Pd9Sb2Sc (space group P4/mmm) | r2SCAN | plasma frequency 2.80 eV | rms Fermi velocity 3.59 ×10⁵ m/s | resistivity times mean free path 24.8 ×10⁻¹⁶ Ω m² | lowest plasma frequency 1.92 eV | highest plasma frequency 3.15 eV | resistivity times mean free path along best axis 19.7 ×10⁻¹⁶ Ω m²
Ca2PdIn3 (space group P63/mmc) | r2SCAN | plasma frequency 4.02 eV | rms Fermi velocity 6.31 ×10⁵ m/s | resistivity times mean free path 20.4 ×10⁻¹⁶ Ω m² | lowest plasma frequency 3.64 eV | highest plasma frequency 4.20 eV | resistivity times mean free path along best axis 20.1 ×10⁻¹⁶ Ω m²